[r²SCAN+rVV10] slab of Ge(111) whose top-layer atoms are each capped with one H, etch step (*Ge)SiH2(OH) + HF(g) + H2O(g) → *GeH + H2O(g) + SiH2F(OH)(g) (HF breaking the last Si-Ge back bond, with H2O as the proton's relay), A_cell = 1.25 nm² (remark: not checked against measurements): pre-reaction coadsorption energy of the two molecules (negative values indicate binding) = -0.96 eV, E_rxn (non-interacting products minus non-interacting reactants) = -1.13 eV, adsorbed product complex energy with respect to the isolated reactants = -1.55 eV, total desorption energy of the two gaseous products = 0.42 eV
[HSE06-D3(BJ)//r²SCAN+rVV10 with a ωB97M-V cluster correction] (2×1)-reconstructed Si(100) surface with each dimer atom capped by a single H, etch step (*Si)2(*SiH)SiF + HF(g) + H2O(g) → (*Si)2SiF2 + *SiH2 + H2O(g) (HF breaking the Si-Si dimer bond, with H2O as the proton's relay; biaxially strained by +2%), A_cell = 1.23 nm² (remark: not checked against measurements): pre-reaction coadsorption energy of the two molecules (negative values indicate binding) = -0.83 eV